With r2SCAN ΔSCF on r2SCAN+rVV10 geometries, we obtain for a surface O atom (bonded to Si, and to Hf of the adsorbate; 0.3 Å below the adsorbate-free surface's top heavy atom) beside the adsorbed product of the step O-H* + Hf(MeCp)2Me(OMe) → O-Hf(MeCp)Me(OMe)* + MeCpH on α-cristobalite SiO₂(101) with 4.9 Q³ silanols/nm² (coverage = 0.61/nm2) (remark: its lab check passed, but had no case like this; the product may have lower forms) an E_B(O 1s) (adsorbate-free surface E_vac = 0, calibrated to one experimental line) of 536.66 eV, an O 1s relative binding energy (substrate line set to zero) of -1.32 eV, an O 1s CLS in the initial-state approximation, relative to the substrate peak of -0.66 eV and a final-state (screening) contribution to the O 1s binding energy shift from the substrate line of -0.66 eV.